Computed values

| Compound | Symmetry | Case | Functional | Remark | Direct multiphonon hole capture cross-section at 300 K, charge state +1 [cm²] | Direct multiphonon hole capture cross-section at 150 K, charge state +1 [cm²] | Direct multiphonon hole capture cross-section at 450 K, charge state +1 [cm²] | Hole capture coefficient Cp at 300 K by direct multiphonon capture, initial charge state +1 [cm³/s] | Ea of the hole-capture cross-section σp(T) around 300 K (initial charge state q = +1) [eV] |
|---|---|---|---|---|---|---|---|---|---|
| monoclinic hafnium oxide | P21/c, monoclinic | boron at an interstitial site (B_i), net spin 1 μB at charge +2 and 0 μB at charge +1, in a metastable form at charge +2 | HSE06 + one-dimensional multiphonon theory | one charge is never the lowest (negative U); the host also self-traps holes; such values missed their lab check badly, and real capture can be far faster | 1.5e-22 | 2.3e-24 | 2.8e-21 | 9.7e-16 | 0.18 |